{"formula": "N vacancy in the near-interface region of a SiO₂/Si₃N₄ heterostructure", "case": "0.7 Å from interface 1 on the amorphous Si₃N₄ side", "xc": "HISS", "remark": "one site in one model; the defect moves or rebonds away from this site; the same calculation in HSE06 missed its lab check", "thermodynamic transition level ε(+1/-1) relative to the valence band maximum of amorphous Si₃N₄ [eV]": 3.76}
{"formula": "cleavage reaction H₂O₂(a) → 2 OH(a) on the CO-covered Rh(111) facet (9.9 CO per square nanometre)", "case": "lateral cell area: 1.01 nm²", "xc": "optB88-vdW//rev-vdW-DF2", "remark": "the same calculation in rev-vdW-DF2 missed its lab check on clean surfaces' barriers; any barrier to entering the layer is left out", "energy of the activated complex relative to the reactant in the gas phase [eV]": -0.59}
{"formula": "interstitial H in amorphous In2O3 (in cells of 150 atoms)", "case": "charge +1, as a hydroxyl whose O is bonded to In at 2.20 Å, In at 2.21 Å, In at 2.33 Å, with the next O 1.8 Å from H", "xc": "r²SCAN", "remark": "a learned potential made the glass; this method's wavenumbers just missed their lab check", "ω(O-H), harmonic stretch [cm^-1]": 3393, "O-H bond length [Å]": 0.979, "H Bader charge [e]": 0.59}
{"formula": "amorphous indium gallium zinc oxide with an atomic ratio of In:Ga:Zn = 2:3:1", "case": "O atom (bonded to 2 In, 1 Ga and 1 Zn; 3.25 Å from the defect) at an O vacancy with one H 2.9 Å away (charge -1; as H on metal; the missing O was bonded to 2 In and 2 Ga; the metals nearest to the vacant site are Zn at 0.9 Å, In at 2.2 Å, In at 2.4 Å, Ga at 2.6 Å and Zn at 3.4 Å)", "xc": "r²SCAN", "remark": "such values missed their lab check; a learned potential made the glass; metals trap two of the electrons, and in HSE06 such forms are almost never as stable as charge +1", "¹⁷O quadrupolar coupling constant C_Q [MHz]": -3.31, "EFG asymmetry parameter η": 0.52}
{"formula": "Pt on Si's site near the interface of Si3N4 on Si(001)", "case": "3.9 Å into the Si from interface 1", "xc": "HSE06", "remark": "one site in one model; one charge is only metastable", "ε(+2/+1) − E_VBM, Si [eV]": -0.18, "ε(-1/-2) − E_VBM, Si [eV]": 1.37}
{"formula": "amorphous Ga2O3", "case": "Ga atom (neighbours O at 1.86, 1.89 and 1.92 Å; nearest metal Ga at 2.82 Å; 3.09 Å from the defect) with the most spin in its sphere at an O vacancy holding one H (charge 0; as H on metal; the missing O was bonded to 3 Ga; nearest metals Ga at 1.8 Å, Ga at 2.3 Å, Ga at 2.8 Å, Ga at 3.1 Å and Ga at 3.6 Å)", "xc": "LAK on r2SCAN geometries", "remark": "a learned potential made the glass; this form is never the stable one in HSE06", "local s spin magnetization inside the PAW sphere [electrons]": 0.193, "p spin population ρ_p inside the atom's PAW sphere [electrons]": 0.114, "d component of the site-projected spin magnetisation (PAW sphere) [electrons]": 0.003}
{"formula": "low-cristobalite SiO₂(101) (single-silanol coverage: 4.9 nm⁻²)", "case": "band of the C-C stretch of CH3 bonded to C (the lower in wavenumber of 2 such; one mode per cell) at the reacting site after the step O-HfCl3* + iPrOH → O-HfCl2(OiPr)* + HCl (earlier: HfCl4 binds at O-H and loses Cl as HCl), A_cell = 1.6 nm²", "xc": "rev-vdW-DF2", "remark": "the product may have lower forms", "mean internuclear distance r of the bonds taking part in the stretch [Å]": 1.523}
{"formula": "gaseous Al(NH2)", "case": "name: amidoaluminium", "xc": "G0W0@ωB97X-D3(BJ)//ωB97X-D3(BJ)", "remark": "not checked against measurements", "binding energy of the occupied level numbered 2 from the HOMO, degenerate sets counted once [eV]": 9.9, "binding energy of the occupied level numbered 3 from the HOMO, degenerate sets counted once [eV]": 14.7, "binding energy of the occupied level numbered 4 from the HOMO, degenerate sets counted once [eV]": 16.2, "binding energy of the occupied level numbered 5 from the HOMO, degenerate sets counted once [eV]": 26.0}
{"formula": "ZrSi₂", "sg": "No. 63", "case": "vacancy-assisted Re migration, Zr-site substitution with a V_Zr partner, c < a < b setting", "xc": "r²SCAN", "QTAIM charge of Re in the ground-state configuration [e]": -0.42, "magnetic moment of Re in the lowest-energy state [μB]": 0, "relaxation volume in the lowest-energy state [Å³]": -17.9, "nearest rhenium-silicon separation in the lowest-energy state [Å]": 2.55}
{"formula": "amorphous Ga-Zn-O with Ga:Zn = 1:1", "case": "O atom (bonded to 2 Ga and 1 Zn; 3.26 Å from the defect) at an O vacancy (charge 0; the missing O was bonded to 2 Ga and 1 Zn; nearest metals Ga at 1.4 Å, Zn at 1.9 Å, Ga at 2.0 Å, Ga at 3.3 Å and Ga at 3.4 Å)", "xc": "r²SCAN", "remark": "not checked against measurements; a learned potential made the glass; with the core hole its sign may differ", "O 1s binding energy shift in the initial-state approximation, relative to the O mean in the pristine film [eV]": 0.19, "defect-induced initial-state shift in the O 1s binding energy of the same atom [eV]": 0.06}
{"formula": "amorphous Ga-Zn-O with Ga:Zn = 2:1", "case": "O atom (bonded to 2 Ga and 1 Zn; 2.60 Å from the defect) at an O vacancy holding one H (charge -1; as H on metal; the missing O was bonded to 3 Ga; nearest metals Ga at 1.2 Å, Ga at 1.8 Å, Ga at 2.8 Å, Ga at 2.9 Å and Zn at 3.5 Å)", "xc": "r²SCAN", "remark": "not checked against measurements; a learned potential made the glass; metals trap two of the electrons; without the cell's charged background, about 0.2 eV higher per unit of positive charge; with the core hole its sign may differ", "O 1s binding energy shift in the initial-state approximation, relative to the O mean in the pristine film [eV]": 0.16, "defect-induced initial-state shift in the O 1s binding energy of the same atom [eV]": 0.18}
{"formula": "1L AgAlP₂S₆ (CuInP₂S₆ prototype)", "case": "nonpolar reference, at the polar phase's lattice", "xc": "LDA", "remark": "not checked against measurements; it has no polar well", "energy difference from the polar phase [meV per 10-atom cell]": 0.0}
{"formula": "Ca-doped wurtzite ZnO with Ca on 25% of cation sites", "case": "(0001) layer under equibiaxial strain of +3%, one Zn₃₆Ca₁₂O₄₈ special quasi-random cell, domain-wall-free polarity inversion through the h-BN-like layered structure", "xc": "r2SCAN+rVV10", "remark": "this method missed its lab check; real films switch at far lower fields", "forward-switching intrinsic E_c, from the steepest gradient of the energy–polarization path [MV/cm]": 10.8, "intrinsic coercive field from max. dE/dP along the path, backward switching [MV/cm]": 10.4}
{"formula": "aqueous cleavage of the Si-H bond of Si-H on the dimer of a nine-atom cage cut from Si(100) and capped with H (a cluster model of silicon) by F⁻ with NH4⁺", "case": "direct mechanism without adduct formation, not the lowest-energy route found, 3 extra explicit waters, 1 mol L⁻¹ pre-associated etchant", "xc": "r2SCAN-D4/SMD//B3LYP-D4", "remark": "this method missed its lab check", "activation free energy at 25 °C (largest rise from the reactants or any earlier minimum) [kJ/mol]": 111.0}
{"formula": "PtAl₂", "sg": "No. 225", "case": "interstitial Ar atom (Arᵢ), kick-out configuration with Ar on the Pt site, P_Ar = 1 bar, in the absence of compound formation", "xc": "r2SCAN+rVV10 on rescaled r2SCAN geometries", "remark": "not checked against measurements; the lowest interstitial has a host atom off its site, which may take a high barrier to reach; in the undisturbed crystal it would dissolve less, bind to vacancies much more strongly and perhaps move faster", "log₁₀ c_eq (dissolved Ar atoms per host atom, T = 100 °C)": -68.5, "log₁₀ c_eq (dissolved Ar atoms per host atom, T = 400 °C)": -40.5, "log₁₀ c_eq (dissolved Ar atoms per host atom, T = 800 °C)": -27.5}
{"formula": "amorphous indium gallium zinc oxide with an atomic ratio of In:Ga:Zn = 3:1:1", "case": "O atom (bonded to 4 In; 2.47 Å from the defect) at an O vacancy holding one H (charge -1; as H on metal; the missing O was bonded to 3 In and 1 Ga; nearest metals Ga at 1.6 Å, In at 1.8 Å, In at 2.3 Å, In at 2.7 Å and In at 3.4 Å)", "xc": "HSE06 on r2SCAN geometries", "remark": "such values missed their lab check; a learned potential made the glass; metals trap two of the electrons, and in HSE06 such forms are almost never as stable as charge +1", "¹⁷O quadrupolar coupling constant C_Q [MHz]": 3.01}
{"formula": "Mo at the symmetric Σ5 (310)[001] tilt GB in W (bcc)", "case": "W-site substitution, solute areal density 6.3 nm⁻²", "xc": "r²SCAN", "minimum Mo-W distance [Å]": 2.55, "shortest Mo-Mo contact [Å]": 3.17, "Bader charge of the Mo solute [e]": 0.12, "solute-induced expansion normal to the boundary (relative to the clean boundary) [Å]": -0.03}
{"formula": "bare Cu(111)", "case": "C atom (bonded to 3 H and C; one of 4 alike) of intact adsorbed SiH2(NEt2)2, coverage 0.67 per nm²", "xc": "r2SCAN ΔSCF on r2SCAN+rVV10 geometries", "remark": "its lab check passed, but had no case like this; the hole is probably overscreened in this small cell; a charge-transfer final state, so the main line may lie higher", "E_B(C 1s) (E_F = 0, calibrated to one experimental line) [eV]": 285.35}
{"formula": "OH⁻ attack on an In(NH₂)₂(NH₃)-NHIn(NH₂)₂(NH₃) cluster representing InN with In–N bond rupture in aqueous medium", "case": "3 extra explicit H2O, [etchant] = 1 M, hydrolysis pathway", "xc": "PBE0-D3(BJ)/SMD//B3LYP-D4", "remark": "this method missed its lab check; includes the metal's uptake of water; the metal may hold too few waters; forms with a further bridge, which can be much lower, were left out", "Gibbs free energy of association of the separated reactants into the reactant complex at 25 °C [kJ/mol]": -87.7, "free energy change from the separate reactants to the In-N bond-breaking transition state at 25 °C [kJ/mol]": -46.8, "relative Gibbs energy of the post-reaction complex (25 °C, separated reactants as zero) [kJ/mol]": -78.7}
{"formula": "4H-SiC", "case": "Rh at the Si position (Rh_Si), 4H polytype, charge 0, spin 1/2, on the hexagonal site of Si, about Cs symmetry, nucleus: C with 3 Si at 1.84 to 1.85 Å and 1 Rh at 2.06 Å, 2.06 Å from the atom with the most spin", "xc": "DD-PBE0 on HSE06 geometries", "carbon-13 contact hyperfine coupling [MHz]": 42.9, "dipolar part of the ¹³C hyperfine interaction, (A∥ − A_iso)/2 [MHz]": 16.7, "Voronoi spin population of the atom [electrons]": 0.183}
{"formula": "fluorinated (1̄11) face of monoclinic-phase HfO₂ carrying 18.3 fluorine atoms per square nanometer", "case": "surface Hf atom (bonded to 3 O and 4 F, and to O of the adsorbate; 2.2 Å below the adsorbate-free surface's top heavy atom) beside intact adsorbed W(CO)6, adsorbed at a surface density of 0.76 × 10¹⁴ per cm²", "xc": "HSE06 ΔSCF on r2SCAN+rVV10 geometries", "remark": "its lab check passed, but had no case like this; the surface is metastable, as it has a lower form; its calibration, in a metal, may not carry over; a bond of the surface opens; less sure, as electrons probably drifted into a level that the hole pulls down; less sure for a transition metal in a compound", "Hf 4f7/2 BE (vs. E_vac of the adsorbate-free surface, one-point calibration to experiment) [eV]": 24.90}
{"formula": "TiAlN2", "sg": "I41/amd", "case": "Rh migration by the interstitial mechanism, an ordered alloy", "xc": "r²SCAN", "QTAIM charge of Rh in the ground-state configuration [e]": -0.77, "magnetic moment of Rh in the lowest-energy state [μB]": 0, "relaxation volume in the lowest-energy state [Å³]": 26.1, "nearest rhodium-nitrogen separation in the lowest-energy state [Å]": 1.95, "nearest rhodium-aluminum separation in the lowest-energy state [Å]": 2.15, "nearest rhodium-titanium separation in the lowest-energy state [Å]": 2.36}
{"formula": "non-attaching electron-impact ion-pair formation Mo(CO)₅(py) → Mo(CO)₅⁻ + pyridine⁺ in the gas phase", "case": "py: pyridine", "xc": "PBE0-D3(BJ)//ωB97X-D3(BJ)", "remark": "not checked against measurements", "0 K thermochemical limit for the reaction [eV]": 8.35}
{"formula": "(2×1)-reconstructed Si(100) surface with each dimer atom capped by a single I", "case": "etch step (*Si)2(*SiI)SiI + MeOH(g) → (*Si)2(*SiI)Si(OCH3) + HI(g) (MeOH replacing I), 1.18 nm² slab model", "xc": "HSE06-D3(BJ)//r2SCAN+rVV10", "remark": "r2SCAN+rVV10 missed its lab check on barriers; includes the strain of a crowded layer", "activation energy E_a with respect to the adsorbed reactant state [eV]": 1.71, "TS energy relative to isolated reactants [eV]": 1.46, "max(E_later − E_earlier) over all pairs of states on the reaction pathway, desorption included [eV]": 1.71}
{"formula": "solid Hf(C5Me5)2H2", "case": "molecular crystal, space group P21212, 8 formula units per primitive cell, hypothetical, built from the Zr analogue's crystal structure with Zr swapped out", "xc": "r2SCAN-D4//rev-vdW-DF2", "remark": "the same calculation in rev-vdW-DF2 missed its lab check on differences between like compounds", "energy of sublimation in the static-lattice approximation [kJ/mol]": 106.1, "enthalpy of sublimation at 298 K, estimated as the static sublimation energy minus 2RT [kJ/mol]": 101.1, "DFT-D4 dispersion term in the electronic sublimation energy [kJ/mol]": 71.8}
{"formula": "the reaction H2* + Cl* → HCl* + H* on Al-terminated Al3Ti(110) precovered with 11.4 Cl per nm²", "case": "1.4 nm² cell", "xc": "RPBE//rev-vdW-DF2", "remark": "the surface itself rearranges; the layer rearranges into a lower form than its reference; an adsorbed state may be short-lived; the layer has a lower arrangement that the search missed; the barrier may be far too high, as the path may not begin at the reactant's lowest pose; the layer rearranges into a higher form than its reference, and a lower one may exist; may include a further rebuilding of the surface; a lower path, on which other bonds change too, may exist; a lower path may have been missed", "E_a,rev (from separately adsorbed products) [eV]": 2.91}
{"formula": "rutile-structured TiO₂ with Bi-for-Ti and F-for-O substitutions (1 and 1, respectively, per 16-f.u. supercell)", "case": "lowest-energy supercell configuration found, free of stress, orthorhombic Fmm2, axes of the undistorted rutile cell, a ≤ b", "xc": "PBEsol on r2SCAN+rVV10 geometries", "remark": "not checked against measurements; the rutile cell can't hold a distortion that may lower it", "average oxygen Born charge along a [e]": -2.94, "site-averaged b-axis Born effective charge of oxygen [e]": -2.94, "⟨Z*_cc⟩ of O [e]": -3.64, "average fluorine Born charge along a [e]": -1.76, "site-averaged b-axis Born effective charge of fluorine [e]": -1.76, "⟨Z*_cc⟩ of F [e]": -1.80}
{"formula": "α-Al₂O₃", "case": "C-C pair (C_O–C_O), charge 0, spin 1, about C1 symmetry, nucleus: O with 4 Al at 1.83 to 2.06 Å, 3.48 Å from the atom with the most spin", "xc": "HSE06", "p contribution to the site's PAW-sphere spin magnetisation [electrons]": 0.015}
{"formula": "the aqueous cleavage of the Si-N bond of Si(NH2)2F-N(SiH3)2 (a cluster model of silicon nitride) by H2PO4⁻", "case": "3 further explicit waters, etchant at 1 mol/L, associative path", "xc": "ωB97M-V/C-PCM//B3LYP-D4", "remark": "this method missed its lab check", "relative free energy ΔG of the adduct INT3 at 25 °C with the separated reactants as reference [kJ/mol]": -58.2, "G_rel of the 4th intermediate (adduct, 25 °C, separated reactants as reference) [kJ/mol]": -6.2, "free-energy difference at 25 °C (fifth transition state, with Si–N cleavage, minus separated reactants) [kJ/mol]": 4.3, "relative Gibbs energy of the post-reaction complex (25 °C, separated reactants as zero) [kJ/mol]": -35.7}
{"formula": "CHCHCCHCCH* → CHCHCCHCC* + H* on Ir(100)", "xc": "optB88-vdW//rev-vdW-DF2", "remark": "the same calculation in rev-vdW-DF2 missed its lab check", "activation energy (E_a) relative to the adsorbed reactant state [eV]": 1.00}
{"formula": "CdTe", "sg": "No. 216", "case": "tensile axis ∥ [211], all other σ_ij = 0", "xc": "r²SCAN", "true stress at 1% tensile strain [GPa]": 0.40, "true stress at 2.5% tensile strain [GPa]": 1.00, "true stress at 5% tensile strain [GPa]": 2.04, "true stress at 7.5% tensile strain [GPa]": 3.06, "true stress at 10% tensile strain [GPa]": 4.03, "true stress at 12.5% tensile strain [GPa]": 4.92}
{"formula": "a single W adatom on two layers of pseudomorphic Nb on Ta(110)", "xc": "r2SCAN+rVV10", "remark": "not checked against measurements; the added element's arrangement is assumed", "lowest hopping diffusion barrier [eV]": 0.514}